With GFN1-xTB (tight binding), we obtain for tetragonal ordered Si0.5Sn0.5 (No. 82) (-0.8% (001) biaxial strain) an average volume per atom of 26.6 Å³ per atom.

Calculations on tetragonal CrFe2AuN (No. 123) with MVS yield a computed band gap of 0.00 eV.

Calculations on PtNi2Cd4 (R-3m) with r²SCAN yield an average DOS within approximately ±0.2 eV of the Fermi level of 0.407 states/eV per atom.

Calculations on orthorhombic ordered Ba0.25Sr0.5Ca0.25S (No. 65) (-3% biaxial strain parallel to (001), zero out-of-plane strain) with TPSS (remark: doubtful) yield a conduction-band effective mass of 0.41 m_e.

With PET-OMat-S (machine-learned potential), we obtain for tetragonal FePtNi2 (No. 123) a B_0 of 163 GPa.

With HSE12s, we obtain for hexagonal WC (uniaxial [11-20] strain of +3%, laterally clamped) an average DOS within approximately ±0.2 eV of the Fermi level of 0.097 states/eV per atom, a strain energy per atom of 22.15 meV atom⁻¹ and a σ_uniaxial (tensile > 0) of 22.21 GPa.

Calculations on tetragonal YFe2Al2 (No. 139) with PBEsol+SOC yield an average DOS within approximately ±0.2 eV of the Fermi level of 1.151 states/eV per atom, a max. atomic spin moment m_s of 1.358 μ_B and a maximum absolute local orbital moment of 0.094 μ_B.

With TASK, we obtain for zincblende MgS a computed minimum direct band gap of 5.975 eV.

With GGA-PBEsol, we obtain for IrIn2 (Fm-3m) a B_0 of 124 GPa.

Calculations on La2Ti2O5Se2 (I4/mmm) with GGA-PBEsol yield an average volume per atom of 16.6 Å³ per atom.

With r²SCAN, we obtain for TiTaCu5Pt (Pmm2) (-2.4% biaxial strain in the (001) plane) a distance from Ta to its farthest first-shell neighbor of 2.778 Å and a (001) out-of-plane strain of 2.726 %.

With SevenNet-l3i5 (machine-learned potential), we obtain for orthorhombic Mn4GaTl (No. 65) (remark: doubtful: it relaxed to a cell whose proportions differ from the given one's by over 8%) a lowest optical phonon frequency at Γ (imaginary shown as negative) of 45.27 cm⁻¹.

With rSCAN, we obtain for cubic RhGa2 (No. 225) (lattice parameters set to RhSn2 values) an average DOS within approximately ±0.2 eV of the Fermi level of 0.644 states/eV per atom and an average band velocity magnitude at E_F of 6.649 10⁵ m/s.

With GW (G0W0 from HSE06), we obtain for trigonal C6H10O3 (No. 145) (P = 6 GPa) a computed band gap of 8.19 eV.

Calculations on Heusler UNi2In (+2.4% (001) biaxial strain) with r²SCAN yield an average DOS within approximately ±0.2 eV of the Fermi level of 1.446 states/eV per atom, an average band velocity magnitude at E_F of 1.838 10⁵ m/s, a strain energy per atom of 14.43 meV atom⁻¹ and an average in-plane stress (σ_xx + σ_yy)/2 (tensile > 0) of 5.707 GPa.

Calculations on tetragonal NaAgCrO4 (No. 82) with PET-MAD-S 1.6 (machine-learned potential) yield a lowest optical phonon frequency at Γ (imaginary shown as negative) of 74.53 cm⁻¹.